DFT results

Compound & Symmetry & System & Method & Remark & Result & measured \\
\hline
O4 Te1 Ti1 & Pna21, orthorhombic & - & r2SCAN & - & computed minimum direct energy gap 2.46 eV; computed electronic band gap E_g with SOC included 2.44 eV & - \\
Ba3 Si8 Sr1 & P-3m1, trigonal & - & r2SCAN & - & ρ_calc 3.99 g/cm³; energy above the convex hull of competing phases 30 meV atom⁻¹; cohesive energy per atom 4.19 eV/atom; DOS at the Fermi level 0.22 per eV per atom & - \\
La2In2BiSb3 & Pm & (10-2) surface & r²SCAN+rVV10 & - & surface energy per unit area 0.78 J/m2 & - \\
CoGe2 (cobalt digermanide) & Fm-3m, cubic & - & PBEsol & - & magnetic moment per atom 0.00 Bohr magnetons per atom & - \\
Al2 Ge2 Mg1 Zn2 & P-3m1, trigonal & - & PBEsol & - & ρλ figure of merit 27.0 10⁻¹⁶ Ω m²; resistivity times electron mean free path along the axis where the product is smallest 20.4 10⁻¹⁶ Ω m²; resistivity × electron MFP, worst axis 77.4 10⁻¹⁶ Ω m²; signed spin polarisation of the current (majority +, minority −) 0.00 % & - \\
Mg1 Te2 Zn1 & I-42d, tetragonal & - & r²SCAN+rVV10 & - & bulk modulus B_0 45 GPa & - \\
Cs2 Mn1 O4 Sn1 & Pca21, orthorhombic & - & r²SCAN+U & - & ρ_calc 5.11 g/cm³; energy above the convex hull of competing phases 30 meV atom⁻¹ & - \\
Cl6 K2 Th1 & C2/c, monoclinic & - & r²SCAN+rVV10 & - & atomic volume 27.1 Å³ per atom & - \\
Lu4 O12 Zr3 & P-1, triclinic & - & r2SCAN & without LO-TO splitting & highest Γ-point phonon frequency 724 cm^-1 & - \\
S8 Se1 Ta3 & P21/m, monoclinic & - & r²SCAN, from the optical spectrum & - & Drude plasma frequency 2.17 eV & - \\
La6Mg3W4N16 & I-43d & - & r2SCAN & - & ρ_calc 6.90 g/cm³; energy above the convex hull of competing phases 90 meV atom⁻¹; cohesive energy per atom 5.96 eV/atom & - \\
hollandite KIr4O8 (100) & I4/m, tetragonal & - & PBEsol & - & work function Φ 4.46 eV & - \\
Al5 As1 P4 & Cmc21, orthorhombic & - & r²SCAN+rVV10 & - & bulk modulus B_0 89 GPa & - \\
Be4 Hg1 Se3 Te1 & R3m, rhombohedral & - & r2SCAN & - & ρ_calc 5.61 g/cm³; energy above the convex hull of competing phases 58 meV atom⁻¹; cohesive energy per atom 3.51 eV/atom; DOS at the Fermi level 0.06 per eV per atom & - \\
Ga15P5Se11 & Cm & - & DD-RSH-CAM with spin-orbit coupling & - & computed bandgap energy 1.61 eV & - \\
Ag1 La2 Sn3 & P3m1, trigonal & - & r2SCAN & - & bulk modulus B_0 59 GPa & - \\
Ba1 Rb2 Sn1 Te4 & P212121, orthorhombic & - & r²SCAN+rVV10 & - & ρ_calc 4.75 g/cm³; energy above the convex hull of competing phases 32 meV atom⁻¹; cohesive energy per atom 3.30 eV/atom & - \\
Ca2(CO3)F2 & Pbcn & - & r2SCAN & - & magnetic moment per atom 0.00 Bohr magnetons per atom & - \\
Co1 Te4 W1 & P21/m, monoclinic & - & r²SCAN+rVV10 & - & atomic volume 24.9 Å³ per atom & - \\
Ga5 V2 & P4/mbm, tetragonal & - & r2SCAN & - & bulk modulus B_0 107 GPa & - \\
Fe2GeS4 (iron thiogermanate) & I-4, tetragonal & - & r²SCANh & - & computed bandgap energy 1.74 eV & Fe2GeS4 (Pnma): band gap 1.36 eV (direct) \\
La1 Si16 Sr7 & Cmmm, orthorhombic & - & r²SCAN+rVV10 & - & bulk modulus B_0 57 GPa & - \\
N2 O5 Zr4 & Fmm2, orthorhombic & - & r2SCAN & - & ρ_calc 5.91 g/cm³; energy above the convex hull of competing phases 36 meV atom⁻¹; cohesive energy per atom 7.33 eV/atom & - \\
O1 S1 Sc2 & P63/mmc, hexagonal & - & r²SCAN+rVV10 & - & ΔH_f -2.59 eV/atom & - \\
Hf1 Mg2 N6 Zr3 & P63/mmc, hexagonal & - & r2SCAN & - & magnetic moment per atom 0.00 Bohr magnetons per atom & - \\
O1 Re3 Zr3 & Fd-3m, cubic & - & r2SCAN & - & atomic volume 16.3 Å³ per atom & - \\
B2 Be1 O4 & I-4, tetragonal & temperature: 300, grain: 20 & HSE06 & - & c-axis lattice thermal conductivity at room temperature from the Boltzmann transport equation with HSE06 174.05 W/mK & - \\
YTe2 & C2/m & - & r2SCAN & - & ρ_calc 5.38 g/cm³; energy above the convex hull of competing phases 53 meV atom⁻¹; cohesive energy per atom 4.25 eV/atom & - \\
Al1 N1 Sc1 Y2 & P4/mmm, tetragonal & spin-orbit: if heavy & isotropic Eliashberg theory in r²SCAN & - & superconducting T_c within the isotropic approximation to Eliashberg theory 0.0 K & - \\
Ir1 Li1 Sn1 Zr1 & F-43m, cubic & - & r²SCAN+rVV10 with the gap of HSE06, with independent particles & - & largest principal refractive index at 1550 nm 3.87 & - \\
Rb4KBa & P-3m1 & no spin & r2SCAN & - & atomic volume 85.4 Å³ per atom & - \\
F3 Mo4 S14 Sr3 V3 & Pm, monoclinic & NM calculation & r2SCAN & - & computed minimum direct energy gap 1.23 eV & - \\